Relaxed structures from a DFT study of interstitial C near the interface of Al2O3 on 4H-SiC(0001)

They can include metastable forms and reference structures, such as a clean host or a free molecule. Learned potentials proposed many of the starting structures, and made any amorphous part.

A periodic cell (Al100C151H8O162Si150, charge -4), relaxed in HSE06:
571
Lattice="10.6706 11.0892 0 -11.5242 11.0892 0 0.2194 0.2714 24.2736" pbc="T T T"
C -7.269 15.504 0.041
C -3.374 11.863 0.106
C 7.76 11.863 0.149
C -0.771 3.069 0.244
C -4.617 6.634 0.21
C 0.422 8.213 0.208
C -5.527 9.576 0.245
C 5.583 9.637 0.216
C -1.213 14.154 0.227
C -4.227 14.809 0.223
C 3.85 15.515 0.191
C -5.048 17.763 0.243
C -0.005 19.279 0.199
C -2.863 19.981 0.229
C -3.796 3.715 0.27
C 1.282 5.212 0.344
C -7.651 7.492 0.289
C 3.419 7.533 0.261
C -2.448 8.897 0.271
C -8.503 10.293 0.328
C 2.571 10.49 0.296
C -0.39 11.154 0.279
C -6.384 12.555 0.273
C 4.744 12.597 0.338
C -9.352 13.286 0.269
C 0.064 0.094 0.398
C -1.642 5.97 0.447
C 1.782 13.426 0.368
C 0.846 16.315 0.378
C -2.083 17.044 0.423
Si 4.714 6.156 0.705
Si -2.482 2.504 0.817
Si 2.617 3.916 0.814
Si -6.36 6.18 0.769
Si 1.693 6.996 0.843
Si -4.222 8.379 0.815
Si 6.884 8.396 0.815
Si -2.127 10.668 0.85
Si -5.073 11.319 0.789
Si 6.058 11.35 0.832
Si -2.944 13.587 0.78
Si -5.969 14.325 0.763
Si 0.507 1.849 0.94
Si -3.373 5.435 0.908
Si 3.91 9.21 0.91
Si -10.164 9.829 0.934
Si 0.86 9.888 0.898
Si 9.003 10.636 0.865
Si -8.108 12.05 0.851
Si 0.02 12.914 0.861
Si 5.167 14.347 0.869
Si -3.818 16.519 0.891
Si 1.278 18.095 0.851
Si -1.195 7.695 0.989
Si -7.197 9.168 0.989
Si 3.054 12.164 0.995
Si 2.199 15.14 1.002
Si -1.62 18.769 0.959
Si -0.387 4.728 1.064
Si -0.836 15.814 1.055
C -2.505 2.505 2.748
C 2.602 3.989 2.749
C -6.364 6.207 2.722
C 4.717 6.205 2.67
C -4.197 8.412 2.741
C 6.893 8.43 2.731
C -5.072 11.369 2.723
C 6.033 11.38 2.747
C -2.939 13.592 2.722
C -5.949 14.338 2.705
C 0.467 1.797 2.827
C -3.373 5.459 2.802
C 1.743 6.956 2.758
C -1.224 7.698 2.85
C 3.88 9.2 2.785
C -10.212 9.898 2.818
C 0.904 9.915 2.787
C 9.007 10.647 2.766
C -2.091 10.655 2.757
C -8.063 12.103 2.776
C 3.035 12.142 2.839
C 0.052 12.874 2.767
C 5.162 14.346 2.773
C -3.81 16.544 2.784
C 1.318 18.046 2.776
C -1.659 18.78 2.832
C -0.386 4.731 2.895
C -7.197 9.164 2.855
C 2.179 15.105 2.853
C -0.821 15.816 2.888
Si 5.169 7.923 3.344
Si -4.659 13.103 3.34
Si -1.236 1.287 3.409
Si 0.92 3.5 3.447
Si -2.105 4.222 3.437
Si -5.088 4.986 3.398
Si 3.032 5.712 3.355
Si -2.943 7.191 3.418
Si -5.913 7.925 3.393
Si -8.914 8.676 3.434
Si 2.178 8.673 3.404
Si -0.813 9.432 3.416
Si -3.801 10.148 3.376
Si 7.305 10.149 3.388
Si -6.776 10.898 3.409
Si 4.334 10.902 3.419
Si -9.767 11.634 3.411
Si 1.318 11.636 3.416
Si -1.672 12.378 3.385
Si 6.458 13.109 3.378
Si -7.642 13.838 3.369
Si 3.473 13.872 3.443
Si -2.547 15.307 3.422
Si -5.532 16.058 3.354
Si 2.613 16.841 3.417
Si -3.376 18.274 3.4
Si -1.241 20.508 3.429
Si 0.056 6.468 3.452
Si 0.47 14.587 3.451
Si -0.375 17.559 3.45
C 0.911 3.505 5.332
C -2.097 4.235 5.325
C 3.035 5.722 5.274
C 0.052 6.465 5.331
C -2.944 7.2 5.312
C -5.921 7.931 5.301
C 5.166 7.93 5.263
C 2.18 8.674 5.298
C -0.809 9.432 5.306
C -3.798 10.152 5.285
C 7.299 10.151 5.288
C -6.779 10.898 5.308
C 4.318 10.897 5.305
C -9.771 11.631 5.311
C 1.325 11.635 5.305
C -1.664 12.381 5.291
C 9.429 12.376 5.308
C -4.655 13.109 5.265
C 6.446 13.111 5.285
C -7.635 13.851 5.286
C 3.466 13.859 5.325
C 0.476 14.588 5.33
C -2.529 15.322 5.313
C -5.517 16.069 5.268
C 5.587 16.077 5.3
C 2.612 16.823 5.316
C -0.376 17.554 5.333
C -3.374 18.286 5.297
C 1.753 19.763 5.327
C -1.241 20.514 5.318
Si 0.475 1.775 5.926
Si 2.621 3.999 5.921
Si -0.379 4.733 5.938
Si -3.374 5.477 5.93
Si 4.738 6.208 5.907
Si 1.763 6.947 5.927
Si -1.236 7.702 5.926
Si -4.225 8.433 5.933
Si 6.869 8.426 5.912
Si -7.203 9.172 5.931
Si 3.891 9.164 5.912
Si 0.902 9.906 5.923
Si -2.098 10.657 5.916
Si 9.002 10.653 5.926
Si -5.078 11.386 5.915
Si 6.025 11.385 5.915
Si -8.061 12.129 5.921
Si 3.034 12.129 5.923
Si 0.044 12.863 5.928
Si -2.96 13.6 5.919
Si 8.145 13.602 5.932
Si -5.93 14.345 5.904
Si 5.178 14.353 5.924
Si 2.184 15.095 5.937
Si -0.815 15.825 5.932
Si -3.811 16.562 5.913
Si 4.318 17.31 5.94
Si -1.668 18.789 5.929
Si 0.473 20.999 5.936
Si 1.33 18.046 5.952
C 0.472 1.777 7.811
C 2.62 4.002 7.815
C -0.383 4.735 7.822
C -3.367 5.486 7.812
C 4.743 6.212 7.81
C 1.759 6.944 7.815
C -1.236 7.706 7.803
C -4.231 8.438 7.824
C 6.868 8.433 7.803
C -7.211 9.176 7.83
C 3.886 9.168 7.807
C 0.906 9.901 7.806
C -2.096 10.659 7.803
C 9 10.658 7.809
C -5.085 11.383 7.807
C 6.015 11.384 7.799
C -8.064 12.133 7.811
C 3.034 12.13 7.805
C 0.053 12.863 7.81
C -2.957 13.603 7.813
C 8.137 13.608 7.82
C -5.917 14.354 7.805
C 5.179 14.359 7.81
C 2.185 15.09 7.821
C -0.81 15.829 7.814
C -3.796 16.574 7.799
C 4.316 17.313 7.83
C 1.331 18.039 7.835
C -1.664 18.795 7.808
C 0.476 20.993 7.821
Si -0.82 3.003 8.432
Si -1.66 5.987 8.442
Si 3.463 7.442 8.445
Si 0.473 8.172 8.439
Si -2.523 8.933 8.442
Si 8.574 8.934 8.442
Si 5.591 9.659 8.448
Si 2.608 10.408 8.44
Si -0.378 11.13 8.424
Si -3.396 11.873 8.446
Si 7.71 11.878 8.442
Si -6.351 12.63 8.439
Si 4.746 12.63 8.421
Si -9.341 13.368 8.435
Si 1.763 13.365 8.442
Si -1.24 14.097 8.415
Si 3.894 15.586 8.446
Si -2.092 17.078 8.44
Si -0.806 22.224 8.434
Si 1.331 5.219 8.452
Si -4.641 6.71 8.467
Si -5.511 9.666 8.485
Si -8.492 10.413 8.464
Si -4.217 14.867 8.457
Si 6.879 14.868 8.46
Si -7.196 15.572 8.46
Si 0.9 16.315 8.458
Si -5.072 17.796 8.451
Si 3.035 18.547 8.474
Si 0.045 19.266 8.459
C 2.175 2.292 10.328
C -0.842 2.994 10.311
C -1.645 6.008 10.312
C 3.451 7.439 10.342
C 0.479 8.162 10.33
C -2.527 8.942 10.317
C 8.572 8.95 10.321
C 5.577 9.656 10.346
C 2.608 10.422 10.34
C -0.37 11.118 10.304
C -3.419 11.869 10.344
C 7.684 11.876 10.334
C -6.356 12.642 10.31
C 4.745 12.645 10.287
C -1.235 14.091 10.287
C 3.894 15.582 10.336
C -2.068 17.104 10.311
C -5.065 17.801 10.338
C 0.057 19.253 10.349
C -0.805 22.215 10.313
C 1.325 5.206 10.354
C -4.633 6.704 10.353
C -5.525 9.657 10.399
C -8.501 10.428 10.367
C 1.772 13.369 10.351
C -4.189 14.895 10.37
C 6.883 14.893 10.373
C -7.191 15.562 10.375
C 0.902 16.299 10.355
C 3.028 18.547 10.37
Si 0.462 1.772 10.89
Si -0.413 4.73 10.936
Si 4.76 6.216 10.949
Si 3.873 9.162 10.943
Si 0.907 9.878 10.933
Si -2.101 10.659 10.905
Si 8.998 10.673 10.922
Si -8.061 12.172 10.944
Si 3.063 12.152 10.947
Si 0.046 12.855 10.873
Si -2.941 13.598 10.853
Si 8.113 13.599 10.9
Si 5.181 14.359 10.928
Si -0.832 15.833 10.926
Si 2.611 3.994 10.964
Si -3.309 5.544 11.037
Si 1.748 6.918 10.955
Si -1.243 7.729 10.961
Si -4.226 8.426 11.006
Si 6.87 8.436 10.987
Si -7.239 9.184 11.027
Si -5.154 11.385 11.034
Si 5.97 11.384 10.964
Si -5.878 14.337 10.995
Si 2.193 15.097 10.952
Si -3.737 16.652 11.041
Si 4.328 17.315 10.95
Si 1.331 18.01 10.99
Si -1.662 18.827 10.97
Si 0.466 20.976 10.96
H 0.469 1.749 12.368
H 4.725 6.218 12.44
H 0.041 12.82 12.351
H 4.307 17.275 12.441
O -0.53 4.675 12.517
O -1.985 10.74 12.535
O -2.929 13.503 12.508
O -0.925 15.808 12.514
O 2.649 3.998 12.643
O 1.826 6.877 12.618
O -1.339 7.91 12.611
O -4.162 8.277 12.597
O 6.913 8.358 12.587
O 3.749 9.252 12.592
O 0.898 9.669 12.572
O 9.102 10.799 12.552
O 5.742 11.416 12.583
O 3.205 12.229 12.615
O -8.022 12.302 12.582
O 7.978 13.549 12.555
O -5.735 14.238 12.626
O 5.155 14.288 12.593
O 2.338 15.113 12.626
O 1.43 17.934 12.633
O -1.761 19.031 12.619
O 0.395 20.777 12.595
O -3.061 5.69 12.671
O -7.392 9.279 12.668
O -5.4 11.442 12.657
O -3.529 16.898 12.654
Al 4.259 10.826 13.454
Al -3.382 18.62 13.537
Al -1.811 4.242 13.649
Al -2.964 7.475 13.595
Al -4.42 13.521 13.602
Al 3.531 14.001 13.588
Al 2.007 8.508 13.662
Al -0.896 9.461 13.692
Al -6.894 11.005 13.723
Al -1.867 12.2 13.683
Al -1.275 20.6 13.718
Al 9.122 12.209 13.758
Al 6.462 13.513 13.765
Al -8.076 13.748 13.805
Al -2.015 15.283 13.752
Al 1.718 19.788 13.755
Al 2.503 5.442 13.916
Al 2.15 16.629 13.903
O -0.872 2.724 14.192
O -1.104 13.773 14.164
O -0.52 11.183 14.334
O 10.493 11.236 14.445
O -8.459 10.388 14.514
O -3.494 12.175 14.509
O -3.657 14.905 14.517
O -3.404 3.846 14.58
O -2.356 8.93 14.625
O 2.734 10.192 14.564
O 7.51 12.162 14.594
O -6.805 12.762 14.648
O 4.709 13.064 14.624
O -2.766 20.07 14.619
O 3.768 4.326 14.748
O 2.886 7.122 14.697
O -9.559 12.994 14.737
O 3.504 15.53 14.721
O 2.464 18.27 14.71
O 0.485 8.768 14.773
Al 1.17 11.167 14.843
O 1.724 12.886 14.789
O 1.166 4.676 14.94
Al -9.998 11.16 14.918
O 0.864 15.741 14.941
O 0.127 20.03 14.872
O -1.4 5.363 15.038
Al 0.592 2.951 15.09
O 5.189 10.448 15.089
Al 0.389 13.988 15.051
O -1.721 16.422 15.144
O -3.526 6.893 15.245
O -3.87 18.007 15.205
O -5.82 10.383 15.285
Al -3.684 16.306 15.63
Al -4.331 11.283 15.74
Al -3.245 5.208 15.75
Al 6.686 11.201 15.765
Al 0.071 5.645 15.954
Al 3.86 9.669 16.041
Al -0.205 16.712 15.987
Al 4.321 12.552 16.246
Al -3.293 19.523 16.235
Al -2.966 8.457 16.257
Al -6.714 12.622 16.373
Al -7.113 15.589 16.375
Al 3.997 15.557 16.421
Al 2.867 7.25 16.453
O -5.313 15.624 16.46
Al 2.519 18.357 16.475
Al 0.383 8.699 16.619
O 0.636 10.783 16.565
O -0.38 13.527 16.621
O 0.657 18.095 16.624
O -0.067 2.489 16.713
O 1.014 6.972 16.652
Al -6.668 9.594 16.739
O -10.371 10.839 16.725
O -4.991 12.727 16.679
O 5.793 15.483 16.732
Al 0.066 19.818 16.715
O -6.428 7.742 16.769
O 4.557 8.073 16.812
O 2.341 8.963 16.818
O 7.402 10.06 16.9
O -3.566 10.178 16.869
O 5.975 12.494 16.864
O -8.499 9.032 16.964
O 3.494 11.183 16.956
O -1.377 8.522 17.131
O -1.746 19.637 17.141
O 3.245 5.657 17.235
O -7.381 11.248 17.151
O 3.642 13.922 17.153
O -7.413 14.036 17.216
O 2.782 16.632 17.25
O -2.308 5.113 17.32
O -2.925 15.909 17.3
Al -4.361 14.292 17.431
O 0.237 4.889 17.586
Al -0.125 12.091 17.602
O -0.144 15.9 17.62
Al 0.454 1.137 17.704
Al 6.449 14.051 17.656
Al -1.402 14.612 17.693
O -4.232 18.509 17.698
Al -1.094 3.7 17.788
O -3.825 7.511 17.766
Al 1.961 10.532 17.794
Al -8.897 10.67 17.826
O -2.807 13.53 17.889
O 8.134 13.694 17.974
Al 5.635 7.785 18.212
Al 1.764 5.434 18.342
Al -5.601 7.698 18.338
O -5.644 9.529 18.332
Al -2.509 6.522 18.4
O 1.483 12.248 18.366
O -9.445 12.421 18.353
Al 1.437 16.32 18.427
Al -3.139 17.304 18.412
O 0.573 9.158 18.576
Al -4.119 10.336 18.621
O -1.298 11.202 18.591
Al 2.897 13.259 18.613
O 0.211 19.939 18.619
Al 7.139 10.332 18.689
Al -8.205 13.598 18.738
O 5.569 9.497 18.91
O 10.038 11.498 18.917
Al -1.236 9.172 18.95
O -5.088 14.603 18.997
Al -1.547 19.773 18.99
O 2.234 3.868 19.139
O -0.836 13.695 19.206
O 1.946 14.682 19.202
O -0.581 2.963 19.339
O 2.665 10.131 19.31
Al -2.355 12.493 19.338
O 5.832 14.494 19.349
O -1.795 18.02 19.29
O -1.33 7.335 19.423
Al 8.744 12.741 19.442
O -5.574 6.266 19.515
O 5.326 6.509 19.541
O 8.276 9.325 19.521
O -8.571 10.23 19.485
O 6.989 11.938 19.503
O -4.15 11.956 19.476
O 4.204 12.273 19.477
O -7.385 7.894 19.597
O -2.976 9.422 19.597
O 1.673 6.688 19.653
Al 4.294 10.416 19.734
O -7.005 12.624 19.739
O 1.222 17.482 19.735
O -2.845 5.452 19.799
Al 1.784 8.567 19.811
Al 1.601 19.561 19.766
O -3.586 16.496 19.87
Al -4.49 5.015 20.005
Al 0.602 13.964 20.136
Al -5.297 16.05 20.131
Al -5.404 13.354 20.211
Al 0.985 3.203 20.273
Al 5.53 13.098 20.439
O 3.478 8.416 20.552
Al -7.629 11.191 20.556
Al 10.608 11.276 20.747
Al -6.709 6.905 20.826
O -1.262 20.489 20.782
O 0.99 1.596 20.924
Al -1.632 6.332 20.937
O -6.446 14.854 20.943
Al -2.176 17.289 20.925
Al 4.434 7.102 21.022
O -0.934 9.716 20.988
O 0.358 4.623 21.09
O 1.078 12.489 21.078
O -1.95 12.233 21.177
O 9.081 12.152 21.187
O 0.253 15.271 21.226
Al 1.435 6.034 21.444
Al -2.666 9.202 21.394
Al 8.525 9.175 21.361
Al 1.003 16.974 21.44
O 1.378 9.172 21.516
O 4.525 10.487 21.503
Al -0.407 11.382 21.479
O 3.306 5.891 21.635
O -6.709 10.114 21.571
O 3.979 13.706 21.582
O 2.974 16.669 21.617
O -3.256 18.515 21.616
O 1.277 19.857 21.574
O -2.876 7.407 21.669
O -4.3 13.462 21.737
O -0.593 17.919 21.723
O 2.543 3.305 21.775
O -4.645 5.055 21.817
O -0.128 7.028 21.772
O -5.435 7.762 21.774
O 6.761 13.395 21.826
O 5.746 7.983 21.873
O 7.256 10.342 21.943
O -3.952 10.314 21.994
O -8.51 11.55 22.009
O -2.268 15.749 22.025
O -4.946 16.408 21.957
O -1.949 4.763 22.145
Al 3.013 9.461 22.076
Al 2.577 12.596 22.128
Al 3.927 4.296 22.217
Al -3.353 12 22.339
Al 7.819 11.992 22.398
Al -0.383 19.692 22.399
Al -4.251 6.734 22.528
Al -0.063 8.683 22.522
Al 5.738 9.655 22.528
Al -9.499 12.904 22.535
Al -3.892 15.084 22.534
O -0.386 21.768 22.464
Al -3.463 3.919 22.593
Al -5.486 9.426 22.556
Al 3.52 15.24 22.594
Al -4.603 17.988 22.591
Al -8.246 9.82 22.671
Al -0.689 15.313 22.749
Al -0.325 4.344 22.757
O -1.813 9.135 23.14
O 2.728 11.04 23.078
O -0.079 11.283 23.137
O -2.232 20.188 23.1
O 1.141 5.346 23.218
O -7.423 8.235 23.198
O 3.566 8.221 23.153
O 2.192 13.948 23.196
O 0.78 16.375 23.241
C -10.873 11.618 23.32
H -6.216 12.801 23.449
H 4.938 12.874 23.518
H -1.384 6.325 23.636
H -1.789 17.376 23.609
